Computed values

Calculations on a (11-20)-oriented MgO surface (No. 186) (6.5 Å thick film) with TM yield an electron affinity (EA) of 2.7 eV. Measurements on MgO (Fm-3m) find an electron affinity of 0.85 eV.
Calculations on the (11-20) surface of MgLa2VO6 (R-3) (11.1 Å film) with r2SCAN yield an electron affinity (EA) of 3.6 eV.
Calculations on a (11-20)-oriented CsAgTeCl6 surface (No. 149) (10.4 Å thick film) with r2SCAN yield an electron affinity (EA) of 4.5 eV.
With r2SCAN, we obtain for neutral v_S (next to 1 Cr and 2 In) in a sheet of InCrS3 (20-atom supercell) (remark: doubtful) an electron affinity (EA) of 5.4 eV.